EDIP (force field) predicts that 2H-SiC (uniaxially strained by +0.8% along [1$\bar{1}$00]) has an energy difference ΔE with respect to the unstrained lattice of 0.788 meV atom⁻¹ and a uniaxial stress (+ tensile, − compressive) of 3.046 GPa.

DFT-PBEsol gives BeCu2BrCl3 (space group Cm) (-1.6% biaxial strain in the (010) plane) an energy difference ΔE with respect to the unstrained lattice of 1.785 meV atom⁻¹ and an average in-plane normal stress (+ tensile, − compressive) of -0.891 GPa.

WC predicts that ordered Mg$_{0.75}$Zn$_{0.25}$O (space group Pmm2) (+3% (001) biaxial strain) has an energy difference ΔE with respect to the unstrained lattice of 9.714 meV atom⁻¹ and an average in-plane normal stress (+ tensile, − compressive) of 4.523 GPa.

PET-OMat-S (machine-learned potential) predicts that EuAgSeF (space group P4/nmm) (uniaxially strained by +2% along [110]) has an energy difference ΔE with respect to the unstrained lattice of 1.544 meV atom⁻¹ and a uniaxial stress (+ tensile, − compressive) of 1.185 GPa.

SevenNet-0 (machine-learned potential) predicts that SnPbGe3Si3 (space group Pm) (+1.6% biaxial strain in the (001) plane, other dimensions held) has an energy difference ΔE with respect to the unstrained lattice of 4.831 meV atom⁻¹ and an average in-plane normal stress (+ tensile, − compressive) of 1.783 GPa.

MACE-MPA-0 (machine-learned potential) predicts that PdP$_{2}$ (space group C2/c) (uniaxially strained by -1.6% along [001]) has an energy difference ΔE with respect to the unstrained lattice of 3.848 meV atom⁻¹ and a uniaxial stress (+ tensile, − compressive) of -4.538 GPa.

MACE-MPA-0 (machine-learned potential) gives MgAl$_{2}$TiO$_{6}$ (space group R3) (uniaxially strained by -3.6% along [0001]) an energy difference ΔE with respect to the unstrained lattice of 10.67 meV atom⁻¹ and a uniaxial stress (+ tensile, − compressive) of -9.759 GPa.

r2SCAN+rVV10 gives ordered Sn$_{0.1}$Si$_{0.3}$Ge$_{0.6}$ (space group Cm) (+1.12% [010]/[100] shear strain) an energy difference ΔE with respect to the unstrained lattice of 0.382 meV atom⁻¹ and a σ$_{shear}$ of 0.479 GPa.

PET-OMat-S (machine-learned potential) gives FeV (space group Pm$\bar{3}$m) (-1% (001) biaxial strain) an energy difference ΔE with respect to the unstrained lattice of 1.016 meV atom⁻¹ and an average in-plane normal stress (+ tensile, − compressive) of -1.483 GPa.

PET-OMat-S (machine-learned potential) predicts that cubic double perovskite Sr$_{2}$AlTaO$_{6}$ (uniaxially strained by +2.4% along [001]) has an energy difference ΔE with respect to the unstrained lattice of 4.380 meV atom⁻¹ and a uniaxial stress (+ tensile, − compressive) of 4.635 GPa.

optB88-vdW gives ordered Zr$_{0.5}$Ti$_{0.5}$Te$_{2}$ (space group P2/m) (uniaxially strained by -1% along [001]) an energy difference ΔE with respect to the unstrained lattice of 0.687 meV atom⁻¹ and a uniaxial stress (+ tensile, − compressive) of -0.738 GPa.

DFT-r2SCAN gives Ga$_{3}$AlP$_{2}$Sb$_{2}$ (space group R3m) (uniaxially strained by +2.4% along [11$\bar{2}$0]) an energy difference ΔE with respect to the unstrained lattice of 3.804 meV atom⁻¹ and a uniaxial stress (+ tensile, − compressive) of 2.166 GPa.